First-principles data

With r2SCAN meta-GGA, we obtain for Sr2ScPd4Sn3 (space group P-4m2) a number of electrons in occupied 3d states per Sc atom of 1.7, a band center ε_3d − EF of occupied Sc states of -2.02 eV, a number of electrons in occupied 4d states per Pd atom of 9.4, a band center ε_4d − EF of occupied Pd states of -3.30 eV, a number of electrons in occupied 5s states per Sn atom of 1.5 and a band center ε_5s − EF of occupied Sn states of -7.61 eV.
Calculations on Ir2La3Si2 (space group No. 63) with r2SCAN meta-GGA yield a number of electrons in occupied 3p states per Si atom of 2.8 and a band center ε_3p − EF of occupied Si states of -3.14 eV.
With r²SCAN+U+rVV10, we obtain for Br3MoSe (space group No. 13) a number of electrons in occupied 4d states per Mo atom of 4.8, an occupied Mo 4d band centre relative to the VBM of -2.98 eV, a number of electrons in occupied 4p states per Se atom of 3.9, an occupied Se 4p band centre relative to the VBM of -3.29 eV, a number of electrons in occupied 4p states per Br atom of 5.3 and an occupied Br 4p band centre relative to the VBM of -2.11 eV.
Calculations on Co3Li4NiO16P4 (space group No. 6) with r²SCAN+U yield a number of electrons in occupied 2p states per O atom of 5.1 and an occupied O 2p band centre relative to the VBM of -3.94 eV.
Calculations on Mn3O16Sn3Te2 (space group No. 8) with r²SCAN+U yield a number of electrons in occupied 5s states per Te atom of 0.7, an occupied Te 5s band centre relative to the VBM of -11.44 eV, a number of electrons in occupied 5p states per Te atom of 1.3, an occupied Te 5p band centre relative to the VBM of -7.11 eV, a number of electrons in occupied 2p states per O atom of 5.0 and an occupied O 2p band centre relative to the VBM of -4.26 eV.
With r2SCAN meta-GGA, we obtain for Ge3InLa2Ni4 (space group No. 115) a number of electrons in occupied 5s states per In atom of 1.2, a band center ε_5s − EF of occupied In states of -5.97 eV, a number of electrons in occupied 5p states per In atom of 2.2, a band center ε_5p − EF of occupied In states of -3.44 eV, a number of electrons in occupied 4s states per Ge atom of 1.4 and a band center ε_4s − EF of occupied Ge states of -8.86 eV.
With r2SCAN meta-GGA, we obtain for FLa3Mo4O16 (space group No. 2) a number of electrons in occupied 5d states per La atom of 1.0, an occupied La 5d band centre relative to the VBM of -2.84 eV, a number of electrons in occupied 4f states per La atom of 0.2, an occupied La 4f band centre relative to the VBM of -1.83 eV, a number of electrons in occupied 4d states per Mo atom of 3.4 and an occupied Mo 4d band centre relative to the VBM of -3.57 eV.
Calculations on Ra2GdSbO6 (space group Fm-3m) with r2SCAN meta-GGA yield a number of electrons in occupied 5d states per Gd atom of 1.4, an occupied Gd 5d band centre relative to the VBM of -2.47 eV, a number of electrons in occupied 4f states per Gd atom of 7.1, an occupied Gd 4f band centre relative to the VBM of -2.00 eV, a number of electrons in occupied 5s states per Sb atom of 0.7 and an occupied Sb 5s band centre relative to the VBM of -7.14 eV.
Calculations on Ge14NiSi17 (space group No. 6) with r2SCAN meta-GGA yield a number of electrons in occupied 3d states per Ni atom of 8.8, a band center ε_3d − EF of occupied Ni states of -2.43 eV, a number of electrons in occupied 4s states per Ge atom of 1.3, a band center ε_4s − EF of occupied Ge states of -9.34 eV, a number of electrons in occupied 4p states per Ge atom of 2.8 and a band center ε_4p − EF of occupied Ge states of -3.72 eV.
Calculations on Rb4K2BiAs (space group P-6m2) with r²SCAN+rVV10 yield a number of electrons in occupied 6p states per Bi atom of 4.7, an occupied Bi 6p band centre relative to the VBM of -0.41 eV, a number of electrons in occupied 4s states per As atom of 1.8, an occupied As 4s band centre relative to the VBM of -8.45 eV, a number of electrons in occupied 4p states per As atom of 4.7 and an occupied As 4p band centre relative to the VBM of -0.33 eV.
With r2SCAN meta-GGA, we obtain for AgMnS4Zn2 (space group No. 121) a number of electrons in occupied 4d states per Ag atom of 9.7, a band center ε_4d − EF of occupied Ag states of -3.46 eV, a number of electrons in occupied 3d states per Zn atom of 10, a band center ε_3d − EF of occupied Zn states of -6.64 eV, a number of electrons in occupied 3d states per Mn atom of 5.3 and a band center ε_3d − EF of occupied Mn states of -2.89 eV.
With r2SCAN meta-GGA, we obtain for AuCa2Ge (space group No. 123) a number of electrons in occupied 5d states per Au atom of 9.8, a band center ε_5d − EF of occupied Au states of -4.43 eV, a number of electrons in occupied 4s states per Ge atom of 1.8, a band center ε_4s − EF of occupied Ge states of -7.95 eV, a number of electrons in occupied 4p states per Ge atom of 3.8 and a band center ε_4p − EF of occupied Ge states of -1.57 eV.
With r2SCAN meta-GGA, we obtain for CuAu-ordered AlGaN2 a number of electrons in occupied 4s states per Ga atom of 0.7, an occupied Ga 4s band centre relative to the VBM of -6.96 eV, a number of electrons in occupied 4p states per Ga atom of 1.0, an occupied Ga 4p band centre relative to the VBM of -2.90 eV, a number of electrons in occupied 3p states per Al atom of 0.8 and an occupied Al 3p band centre relative to the VBM of -3.04 eV.
With r2SCAN meta-GGA, we obtain for As4HfNi2Pd2Ti2 (space group No. 6) a number of electrons in occupied 4d states per Pd atom of 9.1, a band center ε_4d − EF of occupied Pd states of -4.17 eV, a number of electrons in occupied 4s states per As atom of 1.6, a band center ε_4s − EF of occupied As states of -12.21 eV, a number of electrons in occupied 4p states per As atom of 3.8 and a band center ε_4p − EF of occupied As states of -4.38 eV.
With r2SCAN meta-GGA, we obtain for FeY6 (space group No. 62) a number of electrons in occupied 4d states per Y atom of 2.0, a band center ε_4d − EF of occupied Y states of -1.17 eV, a number of electrons in occupied 3d states per Fe atom of 7.0 and a band center ε_3d − EF of occupied Fe states of -1.63 eV.
With r²SCAN+U, we obtain for BaFeO8Se2 (space group No. 2) a number of electrons in occupied 2p states per O atom of 4.9 and an occupied O 2p band centre relative to the VBM of -4.23 eV.
With r²SCAN+rVV10, we obtain for CeCs3Se6Y2 (space group No. 12) a number of electrons in occupied 5p states per Cs atom of 6.0, an occupied Cs 5p band centre relative to the VBM of -9.58 eV, a number of electrons in occupied 5d states per Ce atom of 1.7, a number of electrons in occupied 4f states per Ce atom of 1.2, an occupied Ce 4f band centre relative to the VBM of -0.21 eV and a number of electrons in occupied 4d states per Y atom of 1.7.
With r2SCAN meta-GGA, we obtain for GaIrLiV (space group No. 216) a number of electrons in occupied 4p states per Ga atom of 2.8 and an occupied Ga 4p band centre relative to the VBM of -3.20 eV.
With r2SCAN meta-GGA, we obtain for AsGePd4 (space group No. 62) a number of electrons in occupied 4s states per As atom of 1.7, a band center ε_4s − EF of occupied As states of -11.90 eV, a number of electrons in occupied 4p states per As atom of 3.4 and a band center ε_4p − EF of occupied As states of -4.70 eV.
With r2SCAN meta-GGA, we obtain for Na4WO2N2 (space group P-1) a number of electrons in occupied 5d states per W atom of 3.5, an occupied W 5d band centre relative to the VBM of -3.68 eV, a number of electrons in occupied 2p states per O atom of 5.1, an occupied O 2p band centre relative to the VBM of -3.36 eV, a number of electrons in occupied 2p states per N atom of 4.3 and an occupied N 2p band centre relative to the VBM of -1.43 eV.
Calculations on Tl4As2O7 (space group P-3m1) with r2SCAN meta-GGA yield a number of electrons in occupied 6s states per Tl atom of 1.7, an occupied Tl 6s band centre relative to the VBM of -2.80 eV, a number of electrons in occupied 6p states per Tl atom of 0.7, an occupied Tl 6p band centre relative to the VBM of -2.92 eV, a number of electrons in occupied 4s states per As atom of 0.5 and an occupied As 4s band centre relative to the VBM of -8.69 eV.
With r2SCAN meta-GGA, we obtain for AlPt6Sn (space group No. 123) a number of electrons in occupied 5p states per Sn atom of 2.5 and a band center ε_5p − EF of occupied Sn states of -5.26 eV.
Calculations on PtIn6Ge2O9 (space group Fm-3m) with r2SCAN meta-GGA yield a number of electrons in occupied 5d states per Pt atom of 8.9, an occupied Pt 5d band centre relative to the VBM of -2.33 eV, a number of electrons in occupied 5s states per In atom of 0.9, an occupied In 5s band centre relative to the VBM of -3.97 eV, a number of electrons in occupied 5p states per In atom of 1.1 and an occupied In 5p band centre relative to the VBM of -3.14 eV.
With r2SCAN meta-GGA, we obtain for Cs2PoF6 (space group P-3m1) a number of electrons in occupied 5p states per Cs atom of 6.0, an occupied Cs 5p band centre relative to the VBM of -5.53 eV, a number of electrons in occupied 6p states per Po atom of 1.3, an occupied Po 6p band centre relative to the VBM of -4.46 eV, a number of electrons in occupied 2p states per F atom of 5.7 and an occupied F 2p band centre relative to the VBM of -2.46 eV.
Calculations on BaBi3Pd5 (space group No. 63) with r2SCAN meta-GGA yield a number of electrons in occupied 6p states per Bi atom of 3.5 and a band center ε_6p − EF of occupied Bi states of -3.38 eV.
Calculations on CrInMgO4 (space group No. 91) with r²SCAN+U yield a number of electrons in occupied 2p states per O atom of 5.1 and an occupied O 2p band centre relative to the VBM of -3.06 eV.
With r2SCAN meta-GGA, we obtain for F6Mg2Sr (space group No. 162) a number of electrons in occupied 2p states per F atom of 5.8 and an occupied F 2p band centre relative to the VBM of -0.99 eV.
With r2SCAN meta-GGA, we obtain for FeGeTa4 (space group No. 124) a number of electrons in occupied 5d states per Ta atom of 4.0, a band center ε_5d − EF of occupied Ta states of -2.26 eV, a number of electrons in occupied 3d states per Fe atom of 6.8, a band center ε_3d − EF of occupied Fe states of -2.50 eV, a number of electrons in occupied 4s states per Ge atom of 1.2 and a band center ε_4s − EF of occupied Ge states of -9.91 eV.
Calculations on La2MnP4Pd3 (space group No. 115) with r2SCAN meta-GGA yield a number of electrons in occupied 5d states per La atom of 2.1, a band center ε_5d − EF of occupied La states of -3.36 eV, a number of electrons in occupied 4f states per La atom of 0.2, a band center ε_4f − EF of occupied La states of -2.17 eV, a number of electrons in occupied 3d states per Mn atom of 5.6 and a band center ε_3d − EF of occupied Mn states of -3.18 eV.
Calculations on Ba2GaAlTe5 (space group Cmc21) with r²SCAN+rVV10 yield a number of electrons in occupied 5p states per Ba atom of 6.0, an occupied Ba 5p band centre relative to the VBM of -13.13 eV, a number of electrons in occupied 4s states per Ga atom of 1.2, an occupied Ga 4s band centre relative to the VBM of -6.82 eV, a number of electrons in occupied 4p states per Ga atom of 1.9 and a number of electrons in occupied 3p states per Al atom of 1.8.
With r²SCAN+rVV10, we obtain for MnTe4Ti (space group No. 10) a number of electrons in occupied 5p states per Te atom of 4.4 and a band center ε_5p − EF of occupied Te states of -2.75 eV.
With r²SCAN+U, we obtain for KCu(HSeO3)2Br (space group P2/c) a number of electrons in occupied 3p states per K atom of 6.0, an occupied K 3p band centre relative to the VBM of -11.58 eV, a number of electrons in occupied 3d states per Cu atom of 9.2, an occupied Cu 3d band centre relative to the VBM of -3.62 eV, a number of electrons in occupied 1s states per H atom of 0.3 and an occupied H 1s band centre relative to the VBM of -6.71 eV.